Computed values

With r²SCAN, we obtain for potassium tetrahydridozincate (K2ZnH4) (Pnma) an energy of formation of -0.33 eV per atom. With r²SCAN, we obtain for Ba8Ga10O5(BO3)12 (P-1) an energy of formation of -2.65 eV per atom. Calculations on TaV2Pt8 (C2/m) with r²SCAN yield an energy of formation of -0.60 eV per atom. Calculations on Sc8GeAs3Se4 (R-3m) with r²SCAN yield an energy of formation of -1.69 eV per atom. With r²SCAN+rVV10, we obtain for As3AuTe4Y8 (R-3m) an energy of formation of -1.62 eV per atom. With r²SCAN, we obtain for LuPt2Si2 (P4/nmm) an energy of formation of -1.08 eV per atom. Calculations on Cr2O8P2Zn (C2/c) with r²SCAN+U yield an energy of formation of -2.21 eV per atom. With r²SCAN, we obtain for HT-GePtTi (Pnma) an energy of formation of -0.84 eV per atom. With r²SCAN, we obtain for Ca3Ni8Cu (R3m) an energy of formation of -0.05 eV per atom. With r²SCAN, we obtain for Li2PdO3 (C2/m) an energy of formation of -1.44 eV per atom. Calculations on CrCuS4Zr (P2/m) with r²SCAN yield an energy of formation of -1.16 eV per atom. With r²SCAN, we obtain for LiPaN2 (I41/amd) an energy of formation of -1.61 eV per atom. With r²SCAN+rVV10, we obtain for C11H10O2 (P-1) an energy of formation of -0.20 eV per atom. Calculations on Al7Cu2Hf3 (R-3m) with r²SCAN yield an energy of formation of -0.40 eV per atom. Calculations on Y2Ti4Al3C3 (C2/c) with r²SCAN yield an energy of formation of -0.76 eV per atom. With r²SCAN+rVV10, we obtain for AgKScTe3 (P21/m) an energy of formation of -0.97 eV per atom. Calculations on BiIn4Sn5 (P4/mmm) with r²SCAN yield an energy of formation of 0.15 eV per atom. Calculations on CaRh6Sb3Si (P-6m2) with r²SCAN yield an energy of formation of -0.71 eV per atom. With r²SCAN+U, we obtain for AlO6TaV (P42nm) an energy of formation of -3.00 eV per atom. Calculations on GdHgKTe3 (Cmcm) with r²SCAN+rVV10 yield an energy of formation of -1.14 eV per atom. With r²SCAN, we obtain for B2FeRu5Ta2 (P4/mbm) an energy of formation of -0.49 eV per atom. With r²SCAN+U, we obtain for F8Pb2V (C2/m) an energy of formation of -2.81 eV per atom. With r²SCAN, we obtain for Cu5FePd4 (P4/mmm) an energy of formation of -0.07 eV per atom. With r²SCAN+rVV10, we obtain for AgPt4Te8 (F-43m) an energy of formation of -0.34 eV per atom. With r²SCAN, we obtain for Mg2Pt9Sc (P4/mmm) an energy of formation of -0.79 eV per atom. Calculations on C8H10CoN4O6S2 (P-1) with r²SCAN+rVV10 yield an energy of formation of -0.54 eV per atom. Calculations on BiLiYb (P63mc) with r²SCAN+rVV10 yield an energy of formation of -0.89 eV per atom. With r²SCAN, we obtain for Ag8Sc (I4/mmm) an energy of formation of -0.05 eV per atom. Calculations on Ce2KS6 (Immm) with r²SCAN+rVV10 yield an energy of formation of -1.72 eV per atom. With r²SCAN+rVV10, we obtain for SrLaAgSe3 (Cmcm) an energy of formation of -1.80 eV per atom. With r²SCAN, we obtain for Nb4SiC2 (Cmcm) an energy of formation of -0.67 eV per atom. With r²SCAN, we obtain for CeFe2P2 (I4/mmm) an energy of formation of -0.88 eV per atom.